First-principles data

Compound  Symmetry  System  Functional  Surface energy [J/m2]
cubic Nb₆RhPd(1 1 0) slab  Pm-3, no. 200  outermost layer half a plane of Nb, subsurface 2 Nb and RhPd  r²SCAN  2.8